crystal & space group & system & functional & remark & E_form [eV] \\
\hline
Al6PAs2Sb3 & Pm & neutral Al vacancy (site 5 of 6), pure-element reservoirs, 48-atom supercell & DFT (PBE) & doubtful: it includes the strain energy of another functional's geometry & 1.54 \\
In2AlN3 & Cm & neutral N vacancy (site 3 of 6), pure-element reservoirs, 24-atom supercell & DFT (PBEsol) & - & 2.96 \\
ordered Ge1.5Si1.5N4 & Cc & neutral N vacancy (site 4 of 8), pure-element reservoirs, 28-atom supercell & DFT (PBE) & - & 4.07 \\
hafnium digermanide & Cmcm & neutral B in an interstitial position, supercell size: 30 atoms, chemical potential limit: Hf-rich & PET-OMat-S (machine-learned potential) & - & 2.36 \\
cubic cadmium(II) telluride & - & neutral O in an interstitial position, supercell size: 32 atoms, chemical potential limit: Cd-rich & r²SCAN+D3(BJ) & doubtful: it includes the strain energy of another functional's geometry & -0.20 \\
hexagonal GST147 & - & neutral Te self-interstitial, pure-element reservoirs, 36-atom supercell & DFT (PBE) & - & 1.34 \\
rutile tin(IV) oxide & - & neutral Li in an interstitial position, supercell size: 24 atoms, chemical potential limit: O-rich & MACE-MPA-0+D3(BJ) (machine-learned potential) & - & -1.20 \\
HfZr2N3 & P-3m1 & neutral N vacancy (site 2 of 4), pure-element reservoirs, 36-atom supercell & MACE-MPA-0 (machine-learned potential) & - & 3.10 \\
NiCuSb2 & P-3m1 & neutral Sb vacancy, pure-element reservoirs, 36-atom supercell & r2SCAN meta-GGA & - & 1.46 \\
Li2Mg2BiAs & Pmm2 & neutral Mg vacancy (3-fold site), pure-element reservoirs, 36-atom supercell & DFT (PBEsol) & doubtful & 1.40 \\
Ge3N4 & P31c & neutral N vacancy (site 4 of 4), 28-atom cell, Ge-rich & DFT (PBE) & - & 2.55 \\
potassium chloroplatinite & P4/mmm & neutral K vacancy, pure-element reservoirs, 28-atom supercell & r2SCAN meta-GGA & - & 4.64 \\
Ba2LaCu2TaO8 & P4/mmm & neutral Ba vacancy, pure-element reservoirs, 28-atom supercell & r2SCAN meta-GGA & doubtful: it includes the strain energy of another functional's geometry & 8.16 \\
W2MoN3 & P3m1 & neutral N vacancy (site 5 of 6), pure-element reservoirs, 48-atom supercell & DFT (PBE) & - & 1.26 \\
zinc-blende InAs & F-43m & neutral As-on-In antisite, 32-atom cell, As-rich & MACE-MPA-0+D3(BJ) (machine-learned potential) & - & 1.15 \\
MgAl2 & I4/mmm & neutral Al vacancy, supercell size: 27 atoms, chemical potential limit: Mg-rich & RPBE & - & 0.68 \\